formula; space group; functional; remark; net magnetic moment [μB per atom]
Zn3MnVN4; P2_1; r²SCAN; the magnetic order is undecided; 0.44
LaNiInRuO6; Pc; r²SCAN+U; -; 0.00
Cu4HfO4; P2/c; r²SCAN; -; 0.00
ScGa2N3; Cmc2_1; r²SCAN; -; 0.00
Ca3O2; P4/nmm; r²SCAN; -; 0.00
orthorhombic La2TiO5; -; r²SCAN+U; -; 0.00
Mo3Co4Si5; Pmm2; r²SCAN; -; 0.00
VCuSi2; I-4m2; r²SCAN; -; 0.00
AuInHfO5; P2_1; r²SCAN; -; 0.00
Ca7B2; C2/m; r²SCAN; -; 0.00
Cu2Ni2O5; P-3m1; r²SCAN+U; -; 0.00
Ni2In2O5; C2/c; r²SCAN+U; -; 0.00